First-principles data

We ran rev-vdW-DF2 on the band of the rock of CH3 bonded to C (mixed with the C-C stretch of CH3 bonded to C; the higher in wavenumber of 2 such; one mode per cell) at the reacting site after the step Si-H* + Hf(NEtMe)4 → Si-NEtMe* + HfH(NEtMe)3 on (2×1)-reconstructed Si(100) surface with each dimer atom capped by a single H (A_cell = 1.2 nm²) (remark: not checked against measurements; the product may have lower forms) and found that its infrared intensity (per cell, field normal to the surface) is 0.1 km/mol.
We ran rev-vdW-DF2 on the band of the bend of OH bonded to Si (mixed with the Si-O stretch of OH bonded to Si; motion of the slab's own bonds; the lower in wavenumber of 2 such; one mode per cell) at the reacting site before the step O-H* + SiPh(OMe)3 → O-SiPh(OMe)2* + MeOH on amorphous SiO2 with 4.1 OH/nm² (A_cell = 1.5 nm²) (remark: not checked against measurements; one small patch, and a learned potential made the glass; less sure, as it couples to atoms that were held) and found that its infrared intensity (per cell, field normal to the surface) is 20 km/mol.